First-principles data

Crystal	Space group	System	Method	Remark	Result	experiment
Ru3 Ta1	P63/mmc, hexagonal	-	HSE06 hybrid DFT	-	calculated bandgap energy 0.0 eV	-
Bi2 Hf6 Hg1	P-62m, hexagonal	-	r2SCAN+rVV10	-	density of electronic states g(E) within roughly 0.4 eV on either side of the Fermi level 0.500 states/eV per atom	-
P6 Sc5 Zr1	C2/m, monoclinic	-	PET-OMat-S (machine-learned potential)	-	lowest zone-centre optic mode frequency (negative when imaginary) 139.9 1/cm	-
Br4 Pb6 Se1 Te3	P1, triclinic	-	rev-vdW-DF2	doubtful: it includes the strain energy of another functional's geometry	excess enthalpy over a mechanical mixture of C2/m Pb3Te2Br2 and C2/m Pb3Se2Br2 3.908 meV/atom	-
Mo1 N4 Ta3	P2/m, monoclinic	-	r2SCAN meta-GGA	-	lowest zone-centre optic mode frequency (negative when imaginary) 69.98 1/cm	-
La4 Mg3	P2/m, monoclinic	neutral missing La atom (14-fold site), 28-atom host supercell	r2SCAN meta-GGA	-	density of electronic states g(E) within roughly 0.4 eV on either side of the Fermi level 1.196 states/eV per atom	-
Sc2Rh6B	Fm-3m	(111) surface, 13.7 Å film	GGA-PBEsol	-	E_vac − E_F 4.7 eV	-
Ba2 Ca1 Mn1 O6	Fm-3m, cubic	Fe dopant on a Mn site, sublattice concentration 1/4	PBEsol+DMFT	-	largest long-lived d-shell local moment in the paramagnetic state 2.742 μ_B; maximum instantaneous local moment of a d shell 3.036 μ_B	-
cinnabar (mercury(II) sulfide)	P3221, trigonal	Mo dopant on a Hg site, sublattice concentration 1/12	r2SCANh	doubtful: the moment doesn't fit the electron count, so bands are partly filled on this k-mesh	calculated width of the largest electronic gap close to E_F 1.126 eV; calculated energy gap between occupied and unoccupied states 0.000 eV; net spin magnetisation per cell 2.5 μ_B; highest spin moment of any atom 2.016 μ_B	undoped HgS (P3121): band gap 2.1 eV (red form)
Ti2Sn3SSe9	P1	neutral Sn vacancy (site 2 of 3), 30-atom cell, from the pure elements	optB88-vdW	doubtful: it includes the strain energy of another functional's geometry	defect formation enthalpy ΔH_f 2.7 eV	-
Al1 Cu3 Nb2(10-10) surface	P63/mmc, hexagonal	12.8 Å thin film	HSE12s	-	density of electronic states g(E) within roughly 0.2 eV on either side of the Fermi level 0.511 states/eV per atom; highest spin moment of any atom 0.779 μ_B	-
Ba5Se2S2Te	Cm	-	DFT-LDA	doubtful: it includes the strain energy of another functional's geometry	excess enthalpy over a mechanical mixture of I4/m Ba5Se4Te and I4/m Ba5S4Te 3.831 meV/atom	-
Ni8SnAs2	P-1	(001) surface, 12.0 Å film	r2SCAN+rVV10	-	E_vac − E_F 4.9 eV	-
C4 Cu4 Lu3 Y1	I-42m, tetragonal	-	r2SCAN+SOC	-	volume 15 Å3/atom	-
V3Al	Pm-3n	-	r2SCAN meta-GGA	-	net spin moment 0.4 μ_B/atom	-
Zr3Pt4	R-3	-	HSE03	-	density of electronic states g(E) within roughly 0.4 eV on either side of the Fermi level 0.489 states/eV per atom	-